Simulation summary

compound & system & theory & remark & result \\
\hline
complex of a Ga vacancy and 3 added H near the a-Al2O3/a-InGaZnO4 interface & 0.4 Å into the amorphous InGaZnO4 from interface 1 & HSE06 & one site in one model; not checked against measurements & E_bind(3 H) referenced to free atoms, positive for binding, at EF = EC of a-InGaZnO4 11.25 eV \\
an In vacancy with added 3 H near the interface of amorphous HfO2 on amorphous In3GaZn2O8 & 3.2 Å into the amorphous In3GaZn2O8 from interface 1 & HSE06 & one site in one model; not checked against measurements & E_bind(3 H) referenced to free atoms, positive for binding, at EF = midgap of a-In3GaZn2O8 13.28 eV; E_bind(3 H) referenced to free atoms, positive for binding, at EF = EC of a-In3GaZn2O8 11.10 eV \\